Simulation summary

BaCa₂PbO [P4/mmm, no. 123] by MACE-MPA-0 (machine-learned potential) (remark: doubtful: the cell and its end members may not have kept one structure) => energy of mixing from Ba3PbO and Ca3PbO in the Pm-3m structure 73.77 meV/atom
Ba2CaPbO [P4/mmm] by MACE-MPA-0 (machine-learned potential) (remark: doubtful: the cell and its end members may not have kept one structure) => energy of mixing from Ba3PbO and Ca3PbO in the Pm-3m structure 52.76 meV/atom